Calculated properties

Calculations on an O atom (bonded to O and Si of the surface) of adsorbed atomic O on a-SiO2 (4.1 F/nm²) (coverage 0.69 per nm²) with r2SCAN+rVV10 (remark: one small patch, and a learned potential made the glass; the surface is metastable, as it has a lower form; a bond of the surface opens) yield a distance from O to the surface O atom it is bonded to of 1.46 Å, a distance from adsorbate O to the bonded surface Si atom of 1.66 Å and a height h above the top non-H atom of the adsorbate-free slab of -1.9 Å.